Simulation summary

According to r2SCAN+U, KCrF3 (No. 152) has a ρ of 3.37 g/cm³ and a formation energy with respect to competing phases of 45 meV atom⁻¹. According to vdW-DF3-opt2, CaPtO3 (Cmcm) has a ρ of 8.22 g/cm³ and a formation energy with respect to competing phases of -25 meV atom⁻¹. At the r2SCAN+rVV10 level, CsCrBr3 (No. 63) shows a ρ of 4.53 g/cm³, a formation energy with respect to competing phases of 12 meV atom⁻¹ and a cohesive energy of 3.25 eV/atom. According to r2SCAN meta-GGA, FeCr2O4 (I41/amd) has a ρ of 5.11 g/cm³. Experiment gives FeCr2O4 (chromite, spinel, Fd-3m) a density of 5.09 g/cm³ (X-ray density). According to DFT (PBE), CsAuHg (No. 63) has a ρ of 7.25 g/cm³, a formation energy with respect to competing phases of 44 meV atom⁻¹ and a cohesive energy of 1.55 eV/atom. At the DFT (PBEsol) level, CuPt3AuS4 (No. 4) shows a ρ of 10.46 g/cm³ and a Fermi-level density of states of 0.04 per eV per atom. At the r2SCAN+U level, Cs2VF5 (No. 123) shows a ρ of 3.92 g/cm³ and a formation energy with respect to competing phases of -27 meV atom⁻¹. At the r2SCAN+D4 level, tetragonal BiOI (No. 129) shows a ρ of 7.83 g/cm³ and a formation energy with respect to competing phases of -35 meV atom⁻¹. In experiments on it, the density is 7.922 g/cm³ (tetragonal, 298 K).